DFT results

1. InN, yttrium-on-indium substitution (Y_In), neutral defect, directionally averaged: HSE06 (partly with r2SCAN force constants) + T-matrix and Boltzmann transport (remark: the same calculation in r2SCAN missed its lab check) κph (T = 300 K, n_def = 1 × 10¹⁷ cm⁻³) 132 W/m·K, phonon thermal conductivity at 300 K and a defect density of 1 × 10¹⁸ cm⁻³ 132 W/m·K, lattice thermal conductivity (LTC) with 1 × 10^19 defects/cm^3 at T = 300 K 126 W/m·K, kph (300 K, defect conc. 1e20 cm⁻³) 96.7 W/m·K, κ_lat(300 K) at a defect concentration of 1×10²¹ cm⁻³ 43.7 W/m·K
2. MgO, copper in an interstitial position (Cuᵢ), 1 × 10²⁰ cm⁻³ defects in the +2 charge state, 1 unpaired electron each, excluding scattering by free carriers: r2SCAN + T-matrix and Boltzmann transport (remark: this method missed its lab check on dopants that give free carriers; the defect's scattering is probably a little low; leaves out scattering by the defect's spin or reorientation; may not be converged in the phonon mesh) κL (300 K, boundary MFP 20 nm) 14.0 W/m·K, κL (300 K, boundary MFP 100 nm) 19.9 W/m·K, κL (300 K, boundary MFP 1000 nm) 24.4 W/m·K
3. rutile SnO₂, copper-on-tin substitution (Cu_Sn), q = -1, S = 2/2, n_def = 1×10²⁰ cm⁻³, without phonon–carrier scattering, orientational average: PBEsol (partly with r2SCAN force constants) + T-matrix and Boltzmann transport (remark: the same calculation in r2SCAN missed its lab check on dopants that give free carriers; the defect's scattering is probably a little low; leaves out scattering by the defect's spin or reorientation) phonon thermal conductivity at 300 K with defect-induced force-constant changes but no mass difference 32.7 W/m·K
4. GaAs, chlorine in an interstitial position (Clᵢ), defects of charge +1, ignoring scattering from mobile carriers: r2SCAN + T-matrix and Boltzmann transport (remark: this method missed its lab check on dopants that give free carriers; the defect's scattering is probably a little low; rough, as an atom is too loosely held to be harmonic) κph (T = 300 K, n_def = 1 × 10¹⁷ cm⁻³) 42.5 W/m·K, phonon thermal conductivity at 300 K and a defect density of 1 × 10¹⁸ cm⁻³ 41.8 W/m·K, lattice thermal conductivity (LTC) with 1 × 10^19 defects/cm^3 at T = 300 K 37.1 W/m·K, kph (300 K, defect conc. 1e20 cm⁻³) 22.6 W/m·K, κ_lat(300 K) at a defect concentration of 1×10²¹ cm⁻³ 9.57 W/m·K
5. wurtzite AlN (P63mc), Pt on Al's site, charge +1, 2 unpaired electrons, no free-carrier scattering, 1e20 defects/cm³: HSE06 (partly with r2SCAN force constants) + T-matrix and Boltzmann transport (remark: the same calculation in r2SCAN missed its lab check on dopants that give free carriers; the defect's scattering is probably a little low; leaves out scattering by the defect's spin or reorientation) in-plane (⊥ c) lattice thermal conductivity at 300 K 102 W/m·K, lattice contribution to the thermal conductivity in the c direction at 300 K 109 W/m·K
6. 4H-SiC, cadmium-on-carbon substitution (Cd_C), 4H, C(h) site, neutral charge state, 2 unpaired electrons, defect concentration 1×10²⁰ cm⁻³: r2SCAN + T-matrix and Boltzmann transport (remark: this method missed its lab check; leaves out scattering by the defect's spin or reorientation) in-plane (⊥ c) lattice thermal conductivity at 300 K 122 W/m·K, lattice contribution to the thermal conductivity in the c direction at 300 K 113 W/m·K
7. zinc blende BN, magnesium in an interstitial position (Mgᵢ), neutral defects at 1e20 cm⁻³: r2SCAN + T-matrix and Boltzmann transport (remark: this method missed its lab check) κL (300 K, boundary MFP 20 nm) 46.1 W/m·K, κL (300 K, boundary MFP 100 nm) 89.9 W/m·K, κL (300 K, boundary MFP 1000 nm) 137 W/m·K
8. β-Ga₂O₃ (C2/m), carbon-on-oxygen substitution (C_O), threefold (two tetrahedral Ga neighbors) O site, charge -1, 1 unpaired electron, no free-carrier scattering, 1e20 defects/cm³, axes b < c < a: HSE06 (partly with r2SCAN force constants) + T-matrix and Boltzmann transport (remark: the same calculation in r2SCAN missed its lab check on dopants that give free carriers; the defect's scattering is probably a little low; leaves out scattering by the defect's spin or reorientation) lattice thermal conductivity along the a axis at 300 K 11.7 W/m·K, κph (∥ b, T = 300 K) 18.6 W/m·K, lattice contribution to the thermal conductivity normal to both the a and b axes at 300 K 15.7 W/m·K
9. ZnO, lead-on-zinc substitution (Pb_Zn), isotropic average, with 1e20 neutral defects per cm³: r2SCAN + T-matrix and Boltzmann transport (remark: this method missed its lab check) κL (300 K, boundary MFP 20 nm) 9.05 W/m·K, κL (300 K, boundary MFP 100 nm) 15.1 W/m·K, κL (300 K, boundary MFP 1000 nm) 20.2 W/m·K
10. diamond cubic Si (Fd-3m), interstitial B, charge -1, no free-carrier scattering: HSE06 (partly with r2SCAN force constants) + T-matrix and Boltzmann transport (remark: the same calculation in r2SCAN missed its lab check on dopants that give free carriers; rough, as its electronic state depends on the k-points) κph (T = 300 K, n_def = 1 × 10¹⁷ cm⁻³) 173 W/m·K, phonon thermal conductivity at 300 K and a defect density of 1 × 10¹⁸ cm⁻³ 170 W/m·K, lattice thermal conductivity (LTC) with 1 × 10^19 defects/cm^3 at T = 300 K 144 W/m·K, kph (300 K, defect conc. 1e20 cm⁻³) 79.6 W/m·K
11. GaN, lanthanum-on-gallium substitution (La_Ga), orientation-averaged, 1E20 defects/cm3, defect charge +1 e, 1 unpaired e⁻, free-carrier scattering not included: PBEsol (partly with r2SCAN force constants) + T-matrix and Boltzmann transport (remark: the same calculation in r2SCAN missed its lab check on dopants that give free carriers; leaves out scattering by the defect's spin or reorientation; rough, as its electronic state depends on the k-points; sensitive to a small gap between the defect's levels) lattice thermal conductivity κL at 300 K in the mass-only approximation for defect scattering 138 W/m·K
12. β-Si₃N₄, gallium-on-silicon substitution (Ga_Si), charge state 0, 1 unpaired electron, defect density 1e20 cm⁻³, isotropic average: HSE06 (partly with r2SCAN force constants) + T-matrix and Boltzmann transport (remark: the same calculation in r2SCAN missed its lab check; leaves out scattering by the defect's spin or reorientation; may not be converged in the phonon mesh; this method makes the pure crystal's conductivity far too high) lattice thermal conductivity κL at 300 K in the mass-only approximation for defect scattering 127 W/m·K, phonon thermal conductivity at 300 K with defect-induced force-constant changes but no mass difference 115 W/m·K